DFT results

tetragonal ordered Zr2Ni2Al0.5Ga0.5Sb (I-4, #82) by HSE06 hybrid DFT → maximum zone-centre vibrational frequency of the computational cell 327.6 1/cm, alloy formation enthalpy from the I-42d parent compounds Zr2Ni2GaSb and Zr2Ni2AlSb 0.196 meV per atom